Formula, Case, Method, Remark, Transition-state energy (relative to the separated reactants) [eV], Activation barrier (from the adsorbed state) [eV]
"SiOCH, modeled as methylated amorphous SiO2 with 2.8 Si-CH3 and 1.4 OH per nm²", "reaction O-[C3H9Si]* + RuCpEt(CO)2 → O-Ru(C5H5)(CO)2* + [C3H9Si]Et (RuCpEt(CO)2 = dicarbonyl(cyclopentadienyl)(ethyl)ruthenium) at a full inhibitor layer of (dimethylamino)trimethylsilane (bound by SiMe3(NMe2) + H* → SiC3H9* + C2H7N; 0.7 per nm²), 1.45 nm² supercell", r²SCAN+rVV10, not checked against measurements; a higher saddle may lie on the way; a spectator ligand has slipped on or left its metal; one patch of a glass that a learned potential made; the slab may have a lower form, 3.03, 3.65